With HSE06 under pressure (with r2SCAN+rVV10's cells and pressures), we obtain for orthorhombic Cs2CdSe2 (Ibam, no. 72) a dE_g/d ln V of the lowest direct gap (HSE06) of -3.38 eV.
Calculations on orthorhombic Ba2ScAlTe2Se3 (Cmc21, no. 36) with HSE06 under pressure (with r2SCAN+rVV10's cells and pressures) yield a dE_g/d ln V of the lowest direct gap (HSE06) of 1.32 eV.
Calculations on orthorhombic RbBaGaThTe5 (Cmc21, no. 36) with HSE06 under pressure (with r2SCAN+rVV10's cells and pressures) yield a dE_g/d ln V of the lowest direct gap (HSE06) of 0.65 eV.
Calculations on rhombohedral PbHgF6 (R-3, no. 148) with HSE06 under pressure (with r2SCAN's cells and pressures) yield a dE_g/d ln V of the lowest direct gap (HSE06) of -0.77 eV.
Calculations on monoclinic K2ZnSiTe4 (C2, no. 5) with HSE06 under pressure (with r2SCAN's cells and pressures) yield a dE_g/d ln V of the lowest direct gap (HSE06) of 0.36 eV.
Calculations on rhombohedral RbNaSn2O3 (R32, no. 155) with HSE06 under pressure (with r2SCAN's cells and pressures) yield a dE_g/d ln V of the lowest direct gap (HSE06) of 2.81 eV.
With HSE06 under pressure (with r2SCAN's cells and pressures), we obtain for Rb2AgBrF8 (Immm) a dE_g/d ln V of the lowest direct gap (HSE06) of 0.19 eV.
Calculations on rhombohedral InAsF6 (R-3, no. 148) with HSE06 under pressure (with r2SCAN's cells and pressures) yield a dE_g/d ln V of the lowest direct gap (HSE06) of 3.74 eV.
With HSE06 under pressure (with r2SCAN+rVV10's cells and pressures), we obtain for Tl6GeI10 (P-31c) a dE_g/d ln V of the lowest direct gap (HSE06) of 3.41 eV.
Calculations on tetragonal InPaF6 (I4, no. 79) with HSE06 under pressure (with r2SCAN's cells and pressures) yield a dE_g/d ln V of the lowest direct gap (HSE06) of 2.35 eV.
Calculations on rhombohedral TlLaSe2 (R-3m, no. 166) with HSE06 under pressure (with r2SCAN+rVV10's cells and pressures) yield a dE_g/d ln V of the lowest direct gap (HSE06) of 1.93 eV.
With HSE06 under pressure (with r2SCAN+rVV10's cells and pressures), we obtain for monoclinic BaSr3SiI4 (C2/m, no. 12) a dE_g/d ln V of the lowest direct gap (HSE06) of 3.04 eV.
With HSE06 under pressure (with r2SCAN+rVV10's cells and pressures), we obtain for orthorhombic Ba2ScAlTe5 (Cmc21, no. 36) a dE_g/d ln V of the lowest direct gap (HSE06) of 2.99 eV.
Calculations on monoclinic Sr4SiI4 (C2/m, no. 12) with HSE06 under pressure (with r2SCAN+rVV10's cells and pressures) yield a dE_g/d ln V of the lowest direct gap (HSE06) of 2.87 eV.
With HSE06 under pressure (with r2SCAN's cells and pressures), we obtain for rhombohedral InNbF6 (R-3, no. 148) a dE_g/d ln V of the lowest direct gap (HSE06) of 5.92 eV.
Calculations on Cs2KP7 (Cm) with HSE06 under pressure (with r2SCAN+rVV10's cells and pressures) yield a dE_g/d ln V of the lowest direct gap (HSE06) of 1.24 eV.
With HSE06 under pressure (with r2SCAN+rVV10's cells and pressures), we obtain for monoclinic Cs5S2Cl (P21/c, no. 14) a dE_g/d ln V of the lowest direct gap (HSE06) of -2.28 eV.
Calculations on rhombohedral AgHgF3 (R3c, no. 161) with HSE06 under pressure (with r2SCAN's cells and pressures) yield a dE_g/d ln V of the lowest direct gap (HSE06) of 1.19 eV.
With HSE06 under pressure (with r2SCAN's cells and pressures), we obtain for rhombohedral PbPtF6 (R-3m, no. 166) a dE_g/d ln V of the lowest direct gap (HSE06) of -1.36 eV.
Calculations on rhombohedral InN3 (R-3m, no. 166) with HSE06 under pressure (with r2SCAN's cells and pressures) yield a dE_g/d ln V of the lowest direct gap (HSE06) of 5.80 eV.
Calculations on cubic Na3AcO3 (Pm-3m, no. 221) with HSE06 under pressure (with r2SCAN's cells and pressures) yield a dE_g/d ln V of the lowest direct gap (HSE06) of 2.36 eV.
Calculations on cubic K3AcO3 (Pm-3m, no. 221) with HSE06 under pressure (with r2SCAN's cells and pressures) yield a dE_g/d ln V of the lowest direct gap (HSE06) of 1.05 eV.
Calculations on monoclinic Sr3CaSiI4 (C2/m, no. 12) with HSE06 under pressure (with r2SCAN+rVV10's cells and pressures) yield a dE_g/d ln V of the lowest direct gap (HSE06) of 3.27 eV.